PBE predicts that hexagonal SnGaFe₆ (P6̄m2, #187) (NM calculation) has a N(E) within ~0.2 eV of EF of 2.688 states/eV per atom and a ΔE relative to the FM-initialized calculation of 425.4 meV per Fe atom.

Measurements on GeO2 (phase not stated) find a formation enthalpy of -131.7 kcal/mol (298 K). PBE gives ideal beta-cristobalite GeO2 (Fd-3m) a formation energy of -1.49 eV/atom.

PBE predicts that cubic ordered Cd₂Sn₀.₅Si₀.₅O₄ (F4̄3m, #216) has a formation energy of -1.45 eV/atom.

PBEsol gives tetragonal ordered BaZr₀.₅Ti₀.₅O₃ (P4/mmm, #123) (+1% [001] uniaxial strain) (remark: doubtful) a hole eff. mass (directional harmonic avg.) of 1.254 m0.